formula & space group & functional & remark & energy of formation [eV/atom] \\
\hline
Hf3Ta2VN6 & P3m1 & TM & doubtful: it includes the strain energy of another functional's geometry & -1.4 \\